Al2NiTi (P4/mmm), (110) slab, 8.0 Å slab by hybrid DFT (HSE06) -> E_vac − E_F 4.46 eV